{"formula": "ZnCuZr4", "sg": "No. 123", "xc": "r2SCAN", "intraband plasma frequency [eV]": 3.68, "Fermi velocity v_F (rms) [×10⁵ m/s]": 3.60, "interconnect figure of merit ρλ [×10⁻¹⁶ Ω m²]": 13.6, "lowest Drude plasma frequency [eV]": 2.95, "highest plasma frequency ω_p in any direction [eV]": 4.00, "best-axis ρλ [×10⁻¹⁶ Ω m²]": 11.3}
{"formula": "La6BiP2Te3", "sg": "C2/m", "xc": "r2SCAN+rVV10", "intraband plasma frequency [eV]": 2.35, "Fermi velocity v_F (rms) [×10⁵ m/s]": 4.25, "interconnect figure of merit ρλ [×10⁻¹⁶ Ω m²]": 40.4, "lowest Drude plasma frequency [eV]": 1.98, "highest plasma frequency ω_p in any direction [eV]": 2.78, "best-axis ρλ [×10⁻¹⁶ Ω m²]": 28.3}
{"formula": "GaIn2Ir2", "sg": "No. 72", "xc": "r2SCAN", "intraband plasma frequency [eV]": 3.77, "Fermi velocity v_F (rms) [×10⁵ m/s]": 5.09, "interconnect figure of merit ρλ [×10⁻¹⁶ Ω m²]": 19.0, "lowest Drude plasma frequency [eV]": 2.85, "highest plasma frequency ω_p in any direction [eV]": 5.09, "best-axis ρλ [×10⁻¹⁶ Ω m²]": 10.3}
{"formula": "MoV5Ge2", "sg": "No. 115", "xc": "r2SCAN", "intraband plasma frequency [eV]": 2.85, "Fermi velocity v_F (rms) [×10⁵ m/s]": 1.89, "interconnect figure of merit ρλ [×10⁻¹⁶ Ω m²]": 13.0, "lowest Drude plasma frequency [eV]": 2.48, "highest plasma frequency ω_p in any direction [eV]": 3.02, "best-axis ρλ [×10⁻¹⁶ Ω m²]": 11.8}
{"formula": "Bi2Au5", "sg": "No. 12", "xc": "r2SCAN", "intraband plasma frequency [eV]": 3.86, "Fermi velocity v_F (rms) [×10⁵ m/s]": 6.08, "interconnect figure of merit ρλ [×10⁻¹⁶ Ω m²]": 21.5, "lowest Drude plasma frequency [eV]": 3.16, "highest plasma frequency ω_p in any direction [eV]": 4.20, "best-axis ρλ [×10⁻¹⁶ Ω m²]": 18.5}
{"formula": "Ti8Mo2Rh", "sg": "C2/m", "xc": "r2SCAN", "intraband plasma frequency [eV]": 2.97, "Fermi velocity v_F (rms) [×10⁵ m/s]": 2.36, "interconnect figure of merit ρλ [×10⁻¹⁶ Ω m²]": 14.7, "lowest Drude plasma frequency [eV]": 2.69, "highest plasma frequency ω_p in any direction [eV]": 3.11, "best-axis ρλ [×10⁻¹⁶ Ω m²]": 13.1}
{"formula": "ZnCuPdSr", "sg": "No. 160", "xc": "r2SCAN", "intraband plasma frequency [eV]": 5.44, "Fermi velocity v_F (rms) [×10⁵ m/s]": 7.79, "interconnect figure of merit ρλ [×10⁻¹⁶ Ω m²]": 13.9, "lowest Drude plasma frequency [eV]": 3.07, "highest plasma frequency ω_p in any direction [eV]": 6.29, "best-axis ρλ [×10⁻¹⁶ Ω m²]": 10.9}
{"formula": "In2AuS", "sg": "No. 166", "xc": "r2SCAN", "intraband plasma frequency [eV]": 5.20, "Fermi velocity v_F (rms) [×10⁵ m/s]": 8.67, "interconnect figure of merit ρλ [×10⁻¹⁶ Ω m²]": 17.0, "lowest Drude plasma frequency [eV]": 5.04, "highest plasma frequency ω_p in any direction [eV]": 5.28, "best-axis ρλ [×10⁻¹⁶ Ω m²]": 16.6}
{"formula": "La2Ni5Ir5", "sg": "Pmmm", "xc": "r2SCAN", "intraband plasma frequency [eV]": 3.68, "Fermi velocity v_F (rms) [×10⁵ m/s]": 3.24, "interconnect figure of merit ρλ [×10⁻¹⁶ Ω m²]": 12.9, "lowest Drude plasma frequency [eV]": 3.30, "highest plasma frequency ω_p in any direction [eV]": 4.12, "best-axis ρλ [×10⁻¹⁶ Ω m²]": 10.8}
{"formula": "Ag2RuLa6", "sg": "No. 14", "xc": "r2SCAN", "intraband plasma frequency [eV]": 1.87, "Fermi velocity v_F (rms) [×10⁵ m/s]": 2.12, "interconnect figure of merit ρλ [×10⁻¹⁶ Ω m²]": 31.9, "lowest Drude plasma frequency [eV]": 1.63, "highest plasma frequency ω_p in any direction [eV]": 2.17, "best-axis ρλ [×10⁻¹⁶ Ω m²]": 25.0}
{"formula": "TaRh2Pt6", "sg": "P42/mnm", "xc": "r2SCAN", "intraband plasma frequency [eV]": 4.87, "Fermi velocity v_F (rms) [×10⁵ m/s]": 3.83, "interconnect figure of merit ρλ [×10⁻¹⁶ Ω m²]": 9.16, "lowest Drude plasma frequency [eV]": 4.72, "highest plasma frequency ω_p in any direction [eV]": 4.95, "best-axis ρλ [×10⁻¹⁶ Ω m²]": 8.71}
{"formula": "Sr3Ga9Al2", "sg": "Immm", "xc": "r2SCAN", "intraband plasma frequency [eV]": 4.95, "Fermi velocity v_F (rms) [×10⁵ m/s]": 7.69, "interconnect figure of merit ρλ [×10⁻¹⁶ Ω m²]": 16.5, "lowest Drude plasma frequency [eV]": 4.58, "highest plasma frequency ω_p in any direction [eV]": 5.31, "best-axis ρλ [×10⁻¹⁶ Ω m²]": 15.5}
{"formula": "AlGa3Mg3", "sg": "No. 12", "xc": "r2SCAN", "intraband plasma frequency [eV]": 4.95, "Fermi velocity v_F (rms) [×10⁵ m/s]": 8.31, "interconnect figure of merit ρλ [×10⁻¹⁶ Ω m²]": 17.5, "lowest Drude plasma frequency [eV]": 3.65, "highest plasma frequency ω_p in any direction [eV]": 5.94, "best-axis ρλ [×10⁻¹⁶ Ω m²]": 13.0}
{"formula": "Bi4RhNi2", "sg": "No. 12", "xc": "r2SCAN", "intraband plasma frequency [eV]": 4.44, "Fermi velocity v_F (rms) [×10⁵ m/s]": 5.76, "interconnect figure of merit ρλ [×10⁻¹⁶ Ω m²]": 15.5, "lowest Drude plasma frequency [eV]": 3.32, "highest plasma frequency ω_p in any direction [eV]": 5.31, "best-axis ρλ [×10⁻¹⁶ Ω m²]": 11.5}
{"formula": "Hf3AlB4", "sg": "Pmmm", "xc": "r2SCAN", "intraband plasma frequency [eV]": 3.57, "Fermi velocity v_F (rms) [×10⁵ m/s]": 4.71, "interconnect figure of merit ρλ [×10⁻¹⁶ Ω m²]": 19.7, "lowest Drude plasma frequency [eV]": 3.06, "highest plasma frequency ω_p in any direction [eV]": 3.84, "best-axis ρλ [×10⁻¹⁶ Ω m²]": 17.0}
{"formula": "Pd8TaTi2", "sg": "No. 12", "xc": "r2SCAN", "intraband plasma frequency [eV]": 3.06, "Fermi velocity v_F (rms) [×10⁵ m/s]": 3.48, "interconnect figure of merit ρλ [×10⁻¹⁶ Ω m²]": 20.0, "lowest Drude plasma frequency [eV]": 2.48, "highest plasma frequency ω_p in any direction [eV]": 3.36, "best-axis ρλ [×10⁻¹⁶ Ω m²]": 15.3}
{"formula": "iridium trioxide", "sg": "No. 182", "xc": "r2SCAN", "intraband plasma frequency [eV]": 3.71, "Fermi velocity v_F (rms) [×10⁵ m/s]": 2.95, "interconnect figure of merit ρλ [×10⁻¹⁶ Ω m²]": 11.0, "lowest Drude plasma frequency [eV]": 3.16, "highest plasma frequency ω_p in any direction [eV]": 4.62, "best-axis ρλ [×10⁻¹⁶ Ω m²]": 7.64}
{"formula": "Ni2SiP", "sg": "P21/c", "xc": "r2SCAN", "intraband plasma frequency [eV]": 4.73, "Fermi velocity v_F (rms) [×10⁵ m/s]": 5.03, "interconnect figure of merit ρλ [×10⁻¹⁶ Ω m²]": 11.6, "lowest Drude plasma frequency [eV]": 4.48, "highest plasma frequency ω_p in any direction [eV]": 4.96, "best-axis ρλ [×10⁻¹⁶ Ω m²]": 10.7}
{"formula": "La2Au2Zn15", "sg": "R-3m", "xc": "r2SCAN", "intraband plasma frequency [eV]": 3.64, "Fermi velocity v_F (rms) [×10⁵ m/s]": 4.94, "interconnect figure of merit ρλ [×10⁻¹⁶ Ω m²]": 20.3, "lowest Drude plasma frequency [eV]": 3.50, "highest plasma frequency ω_p in any direction [eV]": 3.89, "best-axis ρλ [×10⁻¹⁶ Ω m²]": 17.5}
{"formula": "NiZrHf", "sg": "No. 69", "xc": "r2SCAN", "intraband plasma frequency [eV]": 2.51, "Fermi velocity v_F (rms) [×10⁵ m/s]": 2.46, "interconnect figure of merit ρλ [×10⁻¹⁶ Ω m²]": 20.8, "lowest Drude plasma frequency [eV]": 2.46, "highest plasma frequency ω_p in any direction [eV]": 2.53, "best-axis ρλ [×10⁻¹⁶ Ω m²]": 20.1}
{"formula": "Al6AgTi", "sg": "No. 187", "xc": "r2SCAN", "intraband plasma frequency [eV]": 5.28, "Fermi velocity v_F (rms) [×10⁵ m/s]": 6.88, "interconnect figure of merit ρλ [×10⁻¹⁶ Ω m²]": 12.8, "lowest Drude plasma frequency [eV]": 4.28, "highest plasma frequency ω_p in any direction [eV]": 5.72, "best-axis ρλ [×10⁻¹⁶ Ω m²]": 11.3}
{"formula": "Au3Pd2Y", "sg": "No. 44", "xc": "r2SCAN", "intraband plasma frequency [eV]": 3.60, "Fermi velocity v_F (rms) [×10⁵ m/s]": 6.62, "interconnect figure of merit ρλ [×10⁻¹⁶ Ω m²]": 25.7, "lowest Drude plasma frequency [eV]": 3.17, "highest plasma frequency ω_p in any direction [eV]": 3.98, "best-axis ρλ [×10⁻¹⁶ Ω m²]": 21.6}
{"formula": "Heusler SnHfCo2", "xc": "r2SCAN", "intraband plasma frequency [eV]": 3.28, "Fermi velocity v_F (rms) [×10⁵ m/s]": 5.96, "interconnect figure of merit ρλ [×10⁻¹⁶ Ω m²]": 27.8, "transport spin polarization [%]": 100}
{"formula": "Ir2Rh5Fe", "sg": "No. 139", "xc": "r2SCAN", "intraband plasma frequency [eV]": 4.15, "Fermi velocity v_F (rms) [×10⁵ m/s]": 3.13, "interconnect figure of merit ρλ [×10⁻¹⁶ Ω m²]": 9.99, "lowest Drude plasma frequency [eV]": 3.95, "highest plasma frequency ω_p in any direction [eV]": 4.24, "best-axis ρλ [×10⁻¹⁶ Ω m²]": 9.78}